According to r2SCAN+rVV10, MoAu3P2 (P21/m) has a calculated density of 11.99 g/cm^3, a formation energy with respect to competing phases of 46 meV per atom, a cohesive energy E_c of 4.33 eV atom⁻¹ and a total DOS at the Fermi energy of 0.20 per eV per atom.
According to DFT (r2SCAN), orthorhombic RuB3 (Pmm2) has a calculated density of 6.60 g/cm^3, a formation energy with respect to competing phases of 59 meV per atom, a cohesive energy E_c of 6.39 eV atom⁻¹ and a total DOS at the Fermi energy of 0.15 per eV per atom.